surface-bound CH3C(CH2)N on silicon-terminated CoSi2(111); optB88-vdW//rev-vdW-DF2 (remark: the same calculation in rev-vdW-DF2 missed its lab check); formation energy w.r.t. CH4(g) + NH3(g) + H2(g): 2.10 eV
NH2NH* on Ru(0001) at an acac precoverage of 2.5 nm⁻², 1.59 nm² cell, acac: acetylacetonate; optB88-vdW//rev-vdW-DF2 (remark: the same calculation in rev-vdW-DF2 missed its lab check on clean surfaces); ΔEf [NH3(g)/H2(g) reference]: 0.37 eV
single F-for-Ru substitution 4.2 Å under the mixed Al–Ru termination of RuAl(110), F moves off-site on relaxation; rev-vdW-DF2; perpendicular height of fluorine measured from the outermost atoms of the clean surface: -5.10 Å; F off-centering distance: 0.88 Å; distance from the fluorine atom to its nearest aluminum neighbor: 1.99 Å; QTAIM charge of F: -0.95 e; greatest distance moved by a host atom: 0.07 Å
4H-SiC (space group P6₃mc) in which Ga replaces 2.08% of the C atoms (1.0×10²¹ cm⁻³), charge-neutral periodic doping, hexagonal site bonded to 4 silicon atoms, cell fixed to the undoped r2SCAN lattice, dopant site symmetry 3m, no spin-orbit interaction; LAK on r²SCAN geometries (remark: not checked against measurements; another form is close in energy, and other methods may prefer it); shift upon doping of the lowest component of the split minority-spin CBM: -0.154 eV; spectral weight of the lowest minority-spin CBM-derived level: 29 %; shift of the second-lowest minority-spin CBM-derived level upon doping: 0.059 eV; spectral weight of the second-lowest CBM-derived level (minority spin): 65 %
W(110)/a-Al2O3/W(110), Al atom (bonded to 3 O at 1.82 to 1.95 Å and 4 W at 2.71 to 3.21 Å; 2.2 Å into the amorphous Al2O3 from the electrode's outer plane) in a stack; PBEsol ΔSCF on r²SCAN geometries (remark: atoms' shifts narrowly missed their lab check; one small model of the interface; the stack has a lower, rebuilt form; the oxide's binding energies are probably too high); Al 2p core-level binding energy referenced to EF and calibrated against one experimental peak: 73.74 eV
Si-F hydrolysis (aq., H3PO4-assisted, Si(SiH3)3-F cluster for post-halogen-etch Si), direct reaction in 1 M etchant without forming an adduct, 3 extra explicit solvent waters; LC-ωPBE-D3(BJ)/SMD//B3LYP-D4 (remark: this method missed its lab check); reactant-complex free energy at 25 °C, referenced to the free reactants: 16.7 kJ mol⁻¹; relative Gibbs energy of the TS at 25 °C (Si-O formation, Si-F cleavage and 4 H transfers, separated reactants = 0): 66.6 kJ mol⁻¹; Gibbs free energy of the product complex relative to the separated reactants at 25 °C: 21.3 kJ mol⁻¹
cyclo[C(CH2CH3)(SiCl2)CHCHCHCH]* → cyclo[C(CH2CH3)(SiCl)CHCHCHCH]* + Cl* on Ni/Si-terminated NiSi(111); harmonic transition-state theory on r²SCAN+rVV10//rev-vdW-DF2 (remark: the same calculation in rev-vdW-DF2 missed its lab check on barriers; the saddle has no imaginary mode on a rigid slab; the barrier may be too low, as DFT didn't follow the whole path); decadic logarithm of the forward rate coefficient in s⁻¹ at 200 °C: 10.6; decadic logarithm of the forward rate coefficient in s⁻¹ at 300 °C: 10.9; decadic logarithm of the forward rate coefficient in s⁻¹ at 400 °C: 11.2
fluorine interstitial (F_i) in amorphous In-Ga oxide with In:Ga = 1:2, site where it relaxes to a fluoride ion in the -1 charge state, d(F–Ga) = 1.99 Å, d(F–In) = 2.17, 2.26 Å, EF = EC, μ_F = ½E(F2); HISS (remark: a learned potential made the glass; not checked against measurements; one site in one model); formation energy in charge state -1: -3.61 eV
otherwise H-covered Ge(110), band of the bend of GeH bonded to two Ge (the higher in wavenumber of 2 such; one mode per cell) at the reacting site after the step GeH3* → GeH* + H2(g) (at two bonded surface atoms (Ge-GeH3 and Ge-H)), 1.4 nm² cell; rev-vdW-DF2 (remark: not checked against measurements; the product may have lower forms); infrared intensity per cell for polarization perpendicular to the surface: 1.9 km/mol
dissociation of adsorbed (CH3)3CNH into (CH3)3CN* and H* on Si-terminated Mo3Si(110); optB88-vdW//rev-vdW-DF2 (remark: the same calculation in rev-vdW-DF2 missed its lab check); barrier height from the adsorbed reactant to the transition state: 1.23 eV
Si dangling bond (backed by two Si and one O) near the interface of SiO2 on Si(001) (model 3), 0.7 Å into the Si from interface 2, total charge 0, reaction: Si-H → bare Si + H in a nearby bond; r2SCAN meta-GGA (remark: one path at one site in one model; the same calculation in HSE06 missed its lab check); forward barrier height: 2.87 eV; activation energy of the reverse reaction: 0.74 eV; energy change of the reaction (products minus reactants): 2.13 eV
C in place of one W atom 5.1 Å below the Si-terminated tetragonal WSi2(112) surface, C relaxes off the site; rev-vdW-DF2 (remark: metastable, as a structure with a displaced host atom lies lower); perpendicular height of carbon measured from the outermost atoms of the clean surface: -4.99 Å; C off-centering distance: 1.21 Å; distance from the carbon atom to its nearest silicon neighbor: 1.85 Å; QTAIM charge of C: -2.41 e; greatest distance moved by a host atom: 1.12 Å